Cs2KYBr6 (P4/mmm), P4/mmm order with 33% unlike pairs
functional: r²SCAN
relative energy E_rel (reference: Fm-3m ordering): 101.9 meV atom⁻¹

PtNiAl2 (Pm-3m)
functional: revTPSS
remark: doubtful: it includes the strain energy of another functional's geometry
relative energy E_rel (reference: Fm-3m ordering): 12.04 meV atom⁻¹

CrNi2Al (P4/mmm)
functional: RPA@PBEsol
remark: doubtful: it includes the strain energy of another functional's geometry
relative energy E_rel (reference: Fm-3m ordering): 51.84 meV atom⁻¹

ZrCo2Al (Pm-3m)
functional: HSE06
remark: doubtful: it includes the strain energy of another functional's geometry
relative energy E_rel (reference: Fm-3m ordering): 95.07 meV atom⁻¹

Ba2UCrO6 (P4/mmm), P4/mmm site ordering, fraction of unlike pairs = 67%
functional: r²SCAN
remark: doubtful: it includes the strain energy of another functional's geometry
relative energy E_rel (reference: Fm-3m ordering): 68.83 meV atom⁻¹

Ba2ZrGeO6 (P4/mmm), P4/mmm site ordering, fraction of unlike pairs = 67%
functional: RPA@r²SCAN
relative energy E_rel (reference: Fm-3m ordering): 35.34 meV atom⁻¹

Sr2HgGe (P4/mmm), P4/mmm order with 33% unlike pairs
functional: LDA
remark: doubtful
relative energy E_rel (reference: Fm-3m ordering): 60.25 meV atom⁻¹

Sr2ScRuO6 (P4/mmm), P4/mmm order with 33% unlike pairs
functional: SevenNet-0 (machine-learned potential)
relative energy E_rel (reference: Fm-3m ordering): 88.97 meV atom⁻¹

Rh2AgGe (Pm-3m)
functional: SCAN+rVV10
remark: doubtful: it includes the strain energy of another functional's geometry
relative energy E_rel (reference: Fm-3m ordering): -47.19 meV atom⁻¹

MgPd2Zn (Pm-3m)
functional: r²SCAN
relative energy E_rel (reference: Fm-3m ordering): 3.685 meV atom⁻¹

Ba2CoOsO6 (P4/mmm), P4/mmm site ordering, fraction of unlike pairs = 33%
functional: WC
remark: doubtful: it includes the strain energy of another functional's geometry
relative energy E_rel (reference: Fm-3m ordering): 35.26 meV atom⁻¹

RbK2P (P4/mmm), P4/mmm site ordering, fraction of unlike pairs = 67%
functional: HSE06
remark: doubtful: it includes the strain energy of another functional's geometry
relative energy E_rel (reference: Fm-3m ordering): 245.6 meV atom⁻¹

K2ZrPoO6 (P4/mmm), P4/mmm site ordering, fraction of unlike pairs = 67%
functional: RPA@r²SCAN
relative energy E_rel (reference: Fm-3m ordering): 46.11 meV atom⁻¹

MgZrF6 (P4/mmm), P4/mmm site ordering, fraction of unlike pairs = 33%
functional: AM05
remark: doubtful: it includes the strain energy of another functional's geometry
relative energy E_rel (reference: Fm-3m ordering): 273.7 meV atom⁻¹

MgSnF6 (P4/mmm), P4/mmm site ordering, fraction of unlike pairs = 33%
functional: PBEsol+D3
remark: doubtful: it includes the strain energy of another functional's geometry
relative energy E_rel (reference: Fm-3m ordering): 265.1 meV atom⁻¹

ScCo2Sn (P4/mmm), P4/mmm site ordering, fraction of unlike pairs = 67%
functional: PBEsol
relative energy E_rel (reference: Fm-3m ordering): 105.9 meV atom⁻¹

Ba2TiSnO6 (P4/mmm), P4/mmm site ordering, fraction of unlike pairs = 67%
functional: PET-OMat-S+D3(BJ) (machine-learned potential)
relative energy E_rel (reference: Fm-3m ordering): 8.150 meV atom⁻¹

ZrPt2In (P4/mmm)
functional: RPA@r²SCAN
relative energy E_rel (reference: Fm-3m ordering): 151.7 meV atom⁻¹

MnFe2Si (P4/mmm)
functional: optPBE-vdW
remark: doubtful: it includes the strain energy of another functional's geometry
relative energy E_rel (reference: Fm-3m ordering): 209.5 meV atom⁻¹

Ba2MgWO6 (P4/mmm), P4/mmm order with 67% unlike pairs
functional: PBEsol0
remark: doubtful: it includes the strain energy of another functional's geometry
relative energy E_rel (reference: Fm-3m ordering): 107.1 meV atom⁻¹

Ba2MnTeO6 (P4/mmm), P4/mmm site ordering, fraction of unlike pairs = 33%
functional: SevenNet-l3i5 (machine-learned potential)
relative energy E_rel (reference: Fm-3m ordering): 107.7 meV atom⁻¹

Ba2TlSbO6 (P4/mmm), P4/mmm site ordering, fraction of unlike pairs = 33%
functional: PET-MAD-S 1.6 (machine-learned potential)
relative energy E_rel (reference: Fm-3m ordering): 62.59 meV atom⁻¹

Ni6SiGe (P4/mmm), P4/mmm site ordering, fraction of unlike pairs = 33%
functional: PET-OMAD-S (machine-learned potential)
relative energy E_rel (reference: Fm-3m ordering): -5.316 meV atom⁻¹

Co2FeSi (P42/mmc)
functional: optB88-vdW
remark: doubtful: it includes the strain energy of another functional's geometry
relative energy E_rel (reference: Fm-3m ordering): 57.03 meV atom⁻¹

Ir2ZnAl (P4/mmm)
functional: RPA@r²SCAN
relative energy E_rel (reference: Fm-3m ordering): 20.97 meV atom⁻¹

YPd2Bi (P4/mmm), P4/mmm site ordering, fraction of unlike pairs = 33%
functional: r²SCAN
relative energy E_rel (reference: Fm-3m ordering): 107.5 meV atom⁻¹

Ba2MgMoO6 (P4/mmm), P4/mmm order with 33% unlike pairs
functional: HSE06
remark: doubtful: it includes the strain energy of another functional's geometry
relative energy E_rel (reference: Fm-3m ordering): 189.4 meV atom⁻¹

Pb2AlTaO6 (P4/mmm), P4/mmm order with 33% unlike pairs
functional: LDA (VWN)
remark: doubtful: it includes the strain energy of another functional's geometry
relative energy E_rel (reference: Fm-3m ordering): 11.27 meV atom⁻¹

Ba2RuNbO6 (P4/mmm), P4/mmm site ordering, fraction of unlike pairs = 33%
functional: BEEF-vdW
remark: doubtful: it includes the strain energy of another functional's geometry
relative energy E_rel (reference: Fm-3m ordering): 34.69 meV atom⁻¹

MnCo2Al (Pm-3m)
functional: r²SCAN+rVV10
remark: doubtful: it includes the strain energy of another functional's geometry
relative energy E_rel (reference: Fm-3m ordering): 48.19 meV atom⁻¹

Pd2AuTl (P4/mmm)
functional: WC
remark: doubtful: it includes the strain energy of another functional's geometry
relative energy E_rel (reference: Fm-3m ordering): 34.03 meV atom⁻¹

Fe6NiPtN2 (P4/mmm), P4/mmm order with 33% unlike pairs
functional: SevenNet-l3i5 (machine-learned potential)
relative energy E_rel (reference: Fm-3m ordering): -42.33 meV atom⁻¹